Computed values

We ran optB88-vdW//rev-vdW-DF2 on Al(N(CH3)2)3 adsorbed on Al/Ni-terminated NiAl(110) precovered with 3.0 (EtCp) per nm² (1.64 nm² of surface per periodic cell) (remark: the same calculation in rev-vdW-DF2 missed its lab check on clean surfaces; it may split as it lands) and found that its adsorption energy E_ads (negative = bound) is -1.25 eV. When the reaction Al(CH3)3* → Al(CH3)2* + CH3* on Rh(211) precovered with 1.7 hfac per nm² (1.78 nm² cell, hfac: hexafluoroacetylacetonate) is calculated with harmonic transition-state theory on optB88-vdW//rev-vdW-DF2 (remark: the same calculation in rev-vdW-DF2 missed its lab check on clean surfaces' barriers; the layer rearranges into a higher form than its reference, and a lower one may exist; an adsorbed state may be short-lived; it may split as it lands; the layer has a lower arrangement that the search missed; the search may have missed a lower arrangement of the layer; may be too fast, as any rise to the separated fragments isn't counted), the decadic logarithm of the forward rate coefficient in s⁻¹ at 200 °C is 9.2, the decadic logarithm of the forward rate coefficient in s⁻¹ at 300 °C is 9.9 and the decadic logarithm of the forward rate coefficient in s⁻¹ at 400 °C is 10.4. When the reaction Zr-O-H* + InMe3 → Zr-O-InMe2* + CH4 (next cycle's ligand exchange; following O-H* + ZrCl4 → O-ZrCl3* + HCl and then O-ZrCl3* + H2O → O-ZrCl2(OH)* + HCl and then O-ZrCl2(OH)* + H2O → O-ZrCl(OH)2* + HCl and then O-ZrCl(OH)2* + H2O → O-Zr(OH)3* + HCl; the grafted Zr is bonded to one O and one OH of the surface) on α-cristobalite SiO2(101) with 4.9 single silanols per nm² (1.63 nm² cell) is calculated with r2SCAN+rVV10 (remark: this method missed its lab check on barriers), the Ea (from the adsorbed state) is 0.51 eV, the ΔETS (vs. separated reactants) is -0.42 eV and the effective barrier with desorption included (largest climb from any state to a later one along the reaction path) is 0.51 eV. When randomly placed interstitial B atoms in scandium trialuminide (Al₃Sc) (space group Pm3̄m) (c = 5.8/100 per lattice site, no phonons, direction-averaged) is calculated with PBEsol + Kubo-Greenwood (remark: not checked against measurements), the ρ_res is 48.5 micro-ohm cm and the residual resistivity per unit defect concentration is 8.4 μΩ cm per % of sites. When rock salt AlN with Dy on 25% of the cation sites (stress-free, one quasi-random Al36Dy12N48 cell) is calculated with DFT (LDA) (remark: the same calculation in HSE06 missed its lab check; 4f levels left out), the calculated E_gap (counting any defect levels) is 1.70 eV. When Pd on Si's site in beta-Si3N4 (space group P63/m) (charge +1, spin 1/2, about Cs symmetry, nucleus: Pd with 4 N at 1.83 to 1.98 Å, part of the defect and with the most spin) is calculated with PBEsol on HSE06 geometries, the site spin magnetisation (Voronoi-cell integration) is 0.326 electrons. When Zr(NMe2)4 adsorbed on bare monoclinic HfO2(001) (molecular adsorption, coverage 0.95 nm⁻²) is calculated with r2SCAN+rVV10 (remark: partly dissociated, with a bond stretched by over 18%; the clean slab may have lower forms), the E_def(surface) is 1.20 eV, the deformation energy of the adsorbate is 2.90 eV, the interaction energy (E_int) of the distorted fragments, adsorbate and surface is -9.21 eV and the nonlocal dispersion component of E_ads is -1.12 eV. When the reaction H(g) → H(surface) on H-terminated Ge(110) (one H per top Ge atom) with 1.5 H per nm² additionally adsorbed (simulation cell with a 1.36 nm² cross-section parallel to the surface) is calculated with r2SCAN+rVV10 (remark: this method missed its lab check on metals; a rebuilt layer, which a real surface needn't reach), the avg. reaction energy, zero to current coverage is -2.03 eV. We ran ωB97M-V//ωB97X-D3(BJ) on the gas-phase reaction MoO2Br2 + Si(OOH)(OSiH3)3 → MoO(OOSi(OSiH3)3)(OH)Br2 (second reactant: a molecular model of a hydroperoxide; surface modeled: silica) (remark: not checked against measurements; the new group bends back onto the metal, which a surface may not allow) and found that its enthalpy of reaction at 298 K is -26.6 kJ mol⁻¹. We ran ωB97M-V//ωB97X-D3(BJ) on gaseous V(NtBu)Cl2 (name: (tert-butylimido)dichlorovanadium) (remark: not checked against measurements) and found that its adiabatic electron affinity is 2.41 eV. We ran r2SCAN+rVV10 on rescaled rev-vdW-DF2 geometries on a layer of atomic N on the Al-terminated Al3Ti(110) surface (5.7 N atoms/nm²) (remark: the same calculation in rev-vdW-DF2 missed its lab check on pure metals) and found that its E_ads per N atom vs. gas-phase NH₃ − (3/2) H₂, negative when exothermic is -0.36 eV. When C on Al's site next to F on O's site in α-Al2O3 (space group R-3c) (charge +1, spin 1/2, about C1 symmetry, nucleus: O with 1 C at 1.39 Å and 3 Al at 1.97 to 2.16 Å, 1.39 Å from the atom with the most spin) is calculated with DFT-HSE06, the oxygen-17 hyperfine interaction tensor eigenvalue closest to zero is 0.06 MHz, the ¹⁷O principal hyperfine coupling constant (middle by magnitude) is -2.81 MHz, the largest-magnitude principal value of the ¹⁷O hyperfine tensor is -43.4 MHz and the core correction A1c to the ¹⁷O Fermi-contact hyperfine coupling is 8.44 MHz. We ran r2SCAN on HSE06 geometries on Li_Zn–Al_Zn in IGZO (InGaZnO₄) (space group P2/m) (Ga and Zn ordered in rows, charge +1, spin 1/2, about C1 symmetry, nucleus: O with 1 Ga at 1.92 Å, 1 Li at 2.01 Å and 1 Zn at 2.04 Å, with the most spin) and found that its quadrupolar coupling constant χ of oxygen-17 is -11.3 MHz and its site spin magnetisation (Voronoi-cell integration) is 0.721 electrons. We ran transition-state theory on r2SCAN+rVV10 on isolated Co_ad on Ir(111) with a 1/4 ML C adlayer (remark: not checked against measurements; the search for paths was incomplete; a lower route may have been missed; the added element's arrangement is assumed) and found that its hop frequency per pathway in the easiest direction at 25 °C is 5.9e-11 s⁻¹, its hop frequency per pathway in the easiest direction at 100 °C is 2.8e-06 s⁻¹, its hop frequency per pathway in the easiest direction at 250 °C is 0.59 s⁻¹ and its hop frequency per pathway in the easiest direction at 400 °C is 540 s⁻¹. We ran r2SCAN ΔSCF on Al on Zr's site next to Ca on Zr's site in monoclinic ZrO2 (space group P21/c) (charge -3, atom: Ca with 7 O at 2.22 to 2.49 Å, part of the defect) (remark: such values missed their lab check, which had only other elements) and found that its ΔEB(Ca 2p) relative to Ca_Zr (q = -2) is 0.16 eV, its initial-state Ca 2p binding-energy shift with respect to the Ca_Zr defect with charge -2 is 0.17 eV and its final-state contribution to the Ca 2p core-level shift relative to Ca on the Zr site in charge state -2 is -0.01 eV. When an O atom (neighbours Zn at 1.98 Å (which has 4 O), Zn at 1.98 Å (4 O), In at 2.07 Å (5 O), Zn at 2.14 Å (5 O)) in amorphous ternary oxide containing indium and zinc in a mole ratio of 1 to 3 (quenched structure 4, no defects, broadening of 1 eV, energy axis shifted so the ZnO peak matches experiment) is calculated with r2SCAN with a full core hole (remark: such values missed their lab check; a learned potential made the glass), the O K-edge absorption onset at a cross section of 0.25 Mb is 531.79 eV, the O K-edge XAS intensity-weighted average energy (IWAE, 528–548 eV) is 538.57 eV, the position of the 1st of 2 absorption peaks at the O K edge is 535.2 eV and the position of the 2nd of 2 oxygen K-edge absorption peaks is 537.4 eV.